1. Co4PdSe8 (I-4m2), zinc atom occupying a cobalt lattice site (Zn_Co), sublattice concentration 1/8: LDA (remark: doubtful: it includes the strain energy of another functional's geometry) substitution energy E_sub 0.44 eV
2. wurtzstannite Cu2ZnSnS4, bromine atom occupying a sulfur lattice site (Br_S) (site 1 of 3), sublattice concentration 1/16: HSE06 (remark: doubtful: it includes the strain energy of another functional's geometry) substitution energy E_sub 0.89 eV